Co2In3AgCu4 [Amm2]
functional: PBEsol
remark: doubtful: the cell and its end members may not have kept one structure
energy of mixing from CoAg2Cu2 and CoIn2Cu2 in the I4/mmm structure: -14.53 meV/atom